DFT results

compound; space group; method; result
FeBi25O39; P1, #1; r2SCAN+U; "field gradient Vzz (Fe) -2.14 ×10²¹ V/m²; field gradient's asymmetry (Fe) 0.42"
Ni7AsP2; I4/mmm; r2SCAN; "field gradient Vzz (As) 0.43 ×10²¹ V/m²; field gradient's asymmetry (As) 0.00; quadrupole coupling size (As) 3.20 MHz; highest NQR line (As) 1.60 MHz; field gradient Vzz (P) 1.17 ×10²¹ V/m²; field gradient's asymmetry (P) 0.00"
LiTl4Pa3Se8; R-3m; r2SCAN+rVV10; field gradient Vzz (Li) 0.00 ×10²¹ V/m²
La2NiRhGe4; Amm2; r2SCAN; "field gradient Vzz (Ni) -2.06 ×10²¹ V/m²; field gradient's asymmetry (Ni) 0.93; quadrupole coupling size (Ni) 8.07 MHz; highest NQR line (Ni) 4.58 MHz; field gradient Vzz (Rh) -2.56 ×10²¹ V/m²; field gradient's asymmetry (Rh) 0.32"